Simulation summary

When the reaction 2 CoH(PF3)4(g) + 9 Al(N(CH3)2)3(g) → Co2Al9(s) + 8 PF3(g) + 27 CH3NCH2(g) + 29/2 H2(g) is calculated with rev-vdW-DF2 (remark: this method missed its lab check, putting depositions too far uphill), the electronic reaction energy is 39.62 eV, the reaction free energy with each gas at 1 bar (200 °C) is 6.47 eV, the reaction free energy with each gas at 1 bar (300 °C) is 0.67 eV and the reaction free energy with each gas at 1 bar (400 °C) is -5.14 eV. We ran r²SCAN+rVV10//rev-vdW-DF2 on the reaction Co(iPr-dad)2(g) + 2 SiH2I2(g) → CoSi2(s) + 3 CH3CCH(g) + 2 CH3CN(g) + 1/2 C2H4(g) + 2 HCN(g) + 5 H2(g) + 4 HI(g) (iPr-dad: 1,4-diisopropyl-1,4-diazabutadiene) (remark: this method missed its lab check, putting depositions too far uphill) and found that its electronic reaction energy is 15.40 eV, its reaction free energy with each gas at 1 bar (200 °C) is 3.93 eV, its reaction free energy with each gas at 1 bar (300 °C) is 1.94 eV and its reaction free energy with each gas at 1 bar (400 °C) is -0.07 eV.